Computed values

formula, space group, functional, electronic density of states near the Fermi level (within about 0.2 eV) [states/eV per atom]
HfNbC, Pmn21, optB86b-vdW, 0.414
LaCoAl4Ge2, R-3m, optPBE-vdW, 0.386